Calculated properties

Formula	Case	Functional	Remark	HF restoring force (t = 13.3 fs) [eV/Å]	HF restoring force (t = 28.3 fs) [eV/Å]	HF restoring force (t = 46.3 fs) [eV/Å]	HF restoring force (t = 64.3 fs) [eV/Å]	HF restoring force (t = 85.3 fs) [eV/Å]	HF restoring force (t = 109.3 fs) [eV/Å]
rearranged form of amorphous HfO2 with F, then modified (added HF: 5.0 per nm²)	recoil ejection of HF from the surface, 1.587 eV of recoil energy imparted along the outward normal to the entire HF moiety, attached via 1 F–Hf bond with its F lying 2.49 Å beneath the topmost atom, 1.19 nm² simulation cell, 0 K, single run	r²SCAN molecular dynamics	may be off, as the trajectory didn't conserve energy well; a learned potential made the glass	0.68	0.47	0.41	0.27	0.25	0.19